Computed values

We ran LDA on Ag$_{2}$AlGaO$_{2}$Se$_{2}$ (space group Pm) (remark: doubtful: it includes the strain energy of another functional's geometry) and found that its E$_{mix}$ (ref. AgAlOSe and AgGaOSe, both R3m) is 0.836 meV/atom.

We ran PBE+D3(BJ) on Ag$_{4}$AlGa$_{3}$O$_{4}$Se$_{4}$ (space group R3m) (remark: doubtful: the cell and its end members may not have kept one structure) and found that its E$_{mix}$ (ref. AgAlOSe and AgGaOSe, both R3m) is 3.092 meV/atom.